TaNbW2 (space group Immm) by RPBE (remark: +1.27 eV on another face) → RPBE adsorption energy difference E_ads(H) − E_ads(N) 1.05 eV
InZn2AgPo4 (space group No. 121) by DFT-HSE06 (remark: without spin-orbit coupling) → computed Eg 0.08 eV
Ga4BaO7 (space group No. 15) by DFT-r2SCAN → shear modulus of elasticity 37 GPa, Young's modulus E 99 GPa
3R-copper scandium oxide by DD-r2SCANH with spin-orbit coupling → minimum direct energy gap less the fundamental gap with the dielectric-dependent hybrid DD-r²SCANH 0.04 eV
Rb8Li8Mg7CrO16 (space group P1) by DFT-HSE06 → computed Eg 2.50 eV
HfTl2Se3 (space group No. 11) by r2SCAN+rVV10 → shear modulus of elasticity 18 GPa, Young's modulus E 46 GPa
KAu3Sn3 (space group Pmmn), (011) surface by DFT-r2SCAN → surface energy σ 0.49 J m-2
Nb15Ba24TeO64 (space group No. 160) by DFT-r2SCAN → density ρ 5.34 g/cc, energy relative to competing phases 44 meV per atom, cohesive energy 6.26 eV atom⁻¹
Hf2CrO6 (space group No. 2) by r2SCAN+U → bulk modulus B0 232 GPa
CdPtSc (space group No. 63), (0 1 0) slab by DFT-r2SCAN → vacuum work function 3.62 eV
Ruddlesden-Popper Sr2ZrO4 (space group I4/mmm) by r2SCAN+rVV10 → formation enthalpy -3.44 eV atom⁻¹
ordered Sr0.5Ca0.5Cu (space group No. 51) by DFT-r2SCAN → bulk modulus B0 33 GPa
Al6Pt4Sm (space group No. 187), (11-22) slab by DFT-r2SCAN → vacuum work function 4.06 eV
ordered ZnSnSb1.5As0.5 (space group No. 5), Al-on-Sn substitution (Al_Sn) by a hydrogen-like model (on r2SCAN+rVV10's band mass) (remark: a hydrogen-like estimate) → deepest defect energy level (above the VBM or below the CBM, whichever is closer) 0.02 eV, Al acceptor level above the valence band maximum 0.02 eV
ZrNiSi (space group Pnma) by DFT-r2SCAN → magnetic moment per atom 0.00 μ_B/atom
ordered Cd0.5Zn0.5SiAs2 (space group No. 82), carriers: holes by PBEsol, with HSE06's band energies → μp along the axis of maximum hole mobility, from full matrix elements 500 cm²/(V s), basal-plane hole mobility (tetragonal, trigonal or hexagonal crystal) 310 cm²/(V s), hole mobility μh along the tetragonal, trigonal or hexagonal c axis 500 cm²/(V s), weighted hole mobility μ(m*_DOS/me)^(3/2) 120 cm²/(V s), momentum scattering time of holes 92 fs, thermopower magnitude at a hole density of 10¹⁸ cm⁻³ from the same model 370 μV K⁻¹
A15 tantalum by r2SCAN+rVV10 → magnetic moment per atom 0.00 μ_B/atom
GdRb3Br6 (space group No. 5) by r2SCAN+rVV10 → density ρ 3.44 g/cc, energy relative to competing phases 70 meV per atom, cohesive energy 3.59 eV atom⁻¹
AgPt7 (space group No. 225) by DFT-r2SCAN → volume per atom 15.4 Å³ per atom
TlSe-type indium monotelluride, (1 1 0) slab by RPBE (remark: may be polar) → surface energy σ 0.22 J m-2
BaMnS2 (space group Pnma) by DFT-r2SCAN → magnetic moment per atom 0.00 μ_B/atom
RuBa4O6 (space group No. 167) by DFT-r2SCAN → largest atomic magnetic moment 1.17 μB, magnetization 0.00 T, energy of the lowest non-ferromagnetic order relative to the ferromagnetic state -3 meV per magnetic atom
MoK2F5 (space group No. 15) by r2SCAN+rVV10 → shear modulus of elasticity 13 GPa, Young's modulus E 36 GPa
Cu3AsSe4 (space group No. 121) by HSEsol → computed Eg 0.33 eV; vs experimental value: band gap 0.88 eV (298 K)
MoFeLaCaO6 (space group No. 7) by r2SCAN+U → formation enthalpy -2.73 eV atom⁻¹
Ti5CN4 (space group R-3m), neutral N vacancy, N-rich by DFT-r2SCAN → formation enthalpy 2.94 eV
copper metaborate (CuB2O4) (space group No. 122) by r2SCAN+U (remark: the magnetic order is undecided) → magnetic moment per atom 0.10 μ_B/atom
Ta3S4 (space group P-3m1), (0001) surface by DFT-r2SCAN → vacuum work function 5.27 eV
HgPt2Po3 (space group No. 164), (0001) slab by DFT-r2SCAN → ionization potential (IP) 4.55 eV
sodium cuprate(III) (NaCuO2) (space group No. 12) by HSEsol → formation enthalpy -1.00 eV atom⁻¹
AgCuCa3 (space group No. 26), (0 1 0) slab by r2SCAN+rVV10 → surface energy σ 0.79 J m-2
LaGdO2 (space group R-3m), (10-17) surface by DFT-r2SCAN → surface energy σ 1.06 J m-2